Simulation summary

r2SCAN+rVV10 predicts that the reaction Si-H + HBr → Si-Br + H2 of one molecule with one Si-H bond in hydrogenated amorphous silicon nitride (SiN:H) with 20% H (modelled as Si44N62H26) (at one 1.47 Å bond picked for a low transition state, with the attacked Si bonded to 1 H and 3 N, and the leaving H to 1 Si, in the product) (remark: the glass is a bond-switching model; the molecule splits at another bond first) has a Si(attacked)–Br(molecule) distance of 2.22 Å. r2SCAN+rVV10 gives the reaction Si-CH3 + HBr → Si-Br + CH4 of one molecule with one Si-CH3 bond in carbon-doped oxide (SiCOH) with two CH3 for every three Si (amorphous Si27C18O45H54 model) (reaction product from one 1.83 Å bond picked for low TS energy, with 3 O and 1 C on the attacked Si and 3 H and 1 Si on the leaving C, whose other bonds made 110°, 110° and 113° with the reacting bond) (remark: the glass is a bond-switching model) a Si(attacked)–Br(molecule) distance of 2.20 Å.